DFT results

Formula & Space group & Case & Theory & Remark & Result \\
\hline
wurtzite-structure Al$_{0.75}$Sc$_{0.25}$N containing 8.33 at.% calcium and 8.33 at.% hafnium relative to total cations & - & stress-free, one quasi-random Al28Sc12Hf4Ca4N48 cell & LDA & - & longitudinal wave velocity along the c axis at constant electric displacement 7.50 km/s \\
gaseous ZrCp2Cl2⁻ & - & doublet, anion of: dichlorobis(cyclopentadienyl)zirconium & ωB97X-D3(BJ) & - & minimum center–ligand bond length r(Zr–C) 2.460 angstrom; longest Zr(center)–C(ligand) distance 2.554 angstrom; distance from central Zr to ligand Cl 2.548 angstrom; Cl–Zr–Cl angle 88 deg; chlorine–zirconium–cyclopentadienyl angle 107 deg; centroid–Zr–centroid angle of the Cp rings 132 deg \\
amorphous InGaZnO$_4$ with a low mass density of 5.53 g cm⁻³ & - & Zn atom (bonded to 5 O; to 4 O without the defect; 2.91 Å from the defect) at interstitial H (charge +1; as a hydroxyl; nearest metals Ga at 2.3 Å, Zn at 2.6 Å, Zn at 2.9 Å, Zn at 3.6 Å and Zn at 3.6 Å) & LAK on r2SCAN geometries & such values missed their lab check; a learned potential made the glass; includes a lasting rearrangement of the glass & ⁶⁷Zn quadrupole coupling C_Q (eQV_zz/h) -26.9 MHz \\
NiAl & Pm-3m & freestanding (100) thin film (t = 0.72 nm), 5 atomic layers, both faces Al-terminated, with 6.1 O atoms/nm² adsorbed in an ordered layer on the top face & r²SCAN & not checked against measurements & E$_{ads}$ per O atom (vs. ½ O$_2$, negative = exothermic, ZPE excluded) -4.00 eV \\
NH2NH adsorbed on Mo(110) precovered with 10.7 F per nm² & - & 1.12 nm² cell & rev-vdW-DF2 & the layer has a lower arrangement that the search missed & shortest N–Mo bond length between adsorbate and surface 2.12 angstrom; internal N-H bond length of the adsorbate 1.03 angstrom; N-N bond length of the adsorbed species 1.44 angstrom \\
gas-phase EI fragmentation pathway AlHF + e⁻ → AlF + H⁺ + 2e⁻ & - & - & CCSD(T)//ωB97X-D3(BJ) & not checked against measurements & 0 K thermochemical threshold energy 14.97 eV \\
a single Rh adatom at an A step (with a square microfacet), with Zn in every second site of its edge, of Rh(111) & - & - & PBEsol & the same calculation in r2SCAN+rVV10 missed its lab check on barriers; the added element's arrangement is assumed & diffusion barrier for hops on the terrace above the step 0.152 eV; diffusion barrier for hopping along the lower step edge 0.883 eV; descent saddle-point energy for the hop mechanism, relative to the upper-edge adsorption site 1.070 eV; ESB for a descending hop (descent transition state relative to terrace transition state) 0.870 eV; exchange barrier for interlayer transport down the step, measured from the upper-edge site 0.221 eV; step-edge (Ehrlich–Schwoebel) barrier for interlayer exchange, descent saddle minus terrace saddle 0.021 eV \\
Ir(111), with a quarter layer of O in fcc hollows (2×2) & - & reaction RuCp2 → C10H9Ru* + H* (dissociative adsorption), 1.02 nm² cell & rev-vdW-DF2//r2SCAN+rVV10 & r2SCAN+rVV10 missed its lab check on barriers; a higher saddle may lie on the way; the saddle covers only a later part of the step & activation barrier relative to the start of the reaction pathway 0.01 eV; E$_{TS}$ − E(separated reactants) -0.98 eV; ΔE‡_rev 0.05 eV; effective energy barrier (largest climb from any state to any later state on the path) 0.01 eV \\
Cu & Fm-3m & Ga on Cu's site at the extrinsic stacking fault on (111) & r²SCAN & not checked against measurements & ΔE$_{seg}$ (site adjacent to the fault plane, nearest position, negative = segregation favored) -0.051 eV; segregation energy at the lowest-energy site near the fault (negative = bound) -0.055 eV \\
HfO$_2$ in the polar orthorhombic Pca2_1 phase & - & (011) film at -3% biaxial strain & PBEsol & not checked against measurements & unit-cell parameter a 5.071 angstrom; b 5.031 angstrom; c 5.032 angstrom \\
monoclinic HfO2(001) on amorphous SiO2 & - & Hf atom (bonded to 6 O at 1.91 to 2.19 Å; 1.7 Å into the monoclinic HfO2 from the interface) in a stack & HSE06 ΔSCF & atoms' shifts narrowly missed their lab check; one small model of the interface; the frozen core made Hf's shifts 21% too large in test molecules & Hf 4f core-level shift (CLS) referenced to the mean binding energy within the m-HfO$_2$ layer -0.35 eV \\
gas-phase dissociative electron attachment e⁻ + InH2(NHtBu) → InH(NHtBu) + H⁻ & - & - & ωB97M-V//ωB97X-D3(BJ) & not checked against measurements & 0 K thermochemical threshold energy 2.32 eV \\